{"formula": "GeH4 on a (2×2)-O overlayer at hcp hollows on Ru(0001), θ_O = 1/4 ML", "case": "coverage 0.99 per nm², reacted: split into GeH3 (on Ru) and H (on Ru), 1 Ge-H bond opened", "xc": "r2SCAN+rVV10", "shortest bond from adsorbate Ge to surface Ru [Å]": 2.50, "shortest bond from adsorbate H to surface Ru [Å]": 1.71}